At the r²SCAN level, a Si_Ga center in zinc-blende gallium monoarsenide (F-43m) (q = +1, point group T_d) shows an average Si–As bond length (4 bonds of the defect Si, 64-site supercell, single k-point) of 2.396 Å and a net integrated spin magnetization of 0 μB.